crystal & symmetry & observed & functional & result \\
\hline
Co5NiAl6 & Cmmm & - & r²SCAN with spin–orbit coupling & magnetic anisotropy constant 0.013 MJ/m³; magnetic anisotropy energy 0.0022 meV per magnetic atom \\
Sc4Co5Al & P4/mmm & - & r²SCAN with spin–orbit coupling & magnetic anisotropy constant -0.24 MJ/m³; magnetic anisotropy energy -0.043 meV per magnetic atom \\
Ni$_9$Ga$_2$As & P4/mmm, No. 123 & - & r²SCAN with spin–orbit coupling & magnetic anisotropy constant 0.082 MJ/m³; magnetic anisotropy energy 0.0085 meV per magnetic atom \\
Ni$_5$GeSe$_2$ & I4/mmm, No. 139 & - & r²SCAN with spin–orbit coupling & magnetic anisotropy constant -0.15 MJ/m³; magnetic anisotropy energy -0.026 meV per magnetic atom \\
ZrCo12B6 & R-3m & - & r²SCAN with spin–orbit coupling & magnetic anisotropy constant -0.33 MJ/m³; magnetic anisotropy energy -0.062 meV per magnetic atom \\
Mn2PdPt9 & P4/mmm & - & r²SCAN with spin–orbit coupling & magnetic anisotropy constant -2.34 MJ/m³; magnetic anisotropy energy -1.3 meV per magnetic atom \\
MoMnSi & P$\bar{6}$2m, No. 189 & - & r²SCAN with spin–orbit coupling & magnetic anisotropy constant 0.74 MJ/m³; magnetic anisotropy energy 0.19 meV per magnetic atom; magnetic anisotropy field 6.7 T; magnetic hardness parameter 3.48; bound on the energy product 15 kJ/m³ \\
VRh$_4$Zn$_2$Sn & P4/mmm, No. 123 & - & r²SCAN with spin–orbit coupling & magnetic anisotropy constant -0.52 MJ/m³; magnetic anisotropy energy -0.37 meV per magnetic atom \\
Zn$_2$MnAl$_3$S$_8$ & R$\bar{3}$m, No. 166 & - & r²SCAN with spin–orbit coupling & magnetic anisotropy constant 0.0051 MJ/m³; magnetic anisotropy energy 0.0080 meV per magnetic atom \\
NiRh$_4$Zn$_2$Ge & P4/mmm, No. 123 & - & r²SCAN with spin–orbit coupling & magnetic anisotropy constant -0.94 MJ/m³; magnetic anisotropy energy -0.62 meV per magnetic atom \\
ScCoSn & Cmcm, No. 63 & - & r²SCAN with spin–orbit coupling & magnetic anisotropy constant 0.13 MJ/m³; magnetic anisotropy energy 0.044 meV per magnetic atom \\
iron platinum (FePt) & Pmma, No. 51 & FePt (P4/mmm): magnetic anisotropy constant = 6.6 MJ/m³ (298 K) & r²SCAN with spin–orbit coupling & magnetic anisotropy constant 3.85 MJ/m³; magnetic anisotropy energy 0.67 meV per magnetic atom; magnetic anisotropy field 6.4 T; magnetic hardness parameter 1.46; bound on the energy product 454 kJ/m³ \\
Ni14GaAs & P4/mmm & - & r²SCAN with spin–orbit coupling & magnetic anisotropy constant -0.075 MJ/m³; magnetic anisotropy energy -0.0068 meV per magnetic atom \\
Sc$_2$Ni$_9$Cu & P4/mmm, No. 123 & - & r²SCAN with spin–orbit coupling & magnetic anisotropy constant -0.27 MJ/m³; magnetic anisotropy energy -0.048 meV per magnetic atom \\
CrSnF4 & C2/c & - & r²SCAN with spin–orbit coupling & magnetic anisotropy constant 0.27 MJ/m³; magnetic anisotropy energy 0.15 meV per magnetic atom \\
MnO2 & I4/m & - & r²SCAN with spin–orbit coupling & magnetic anisotropy constant -0.057 MJ/m³; magnetic anisotropy energy -0.012 meV per magnetic atom \\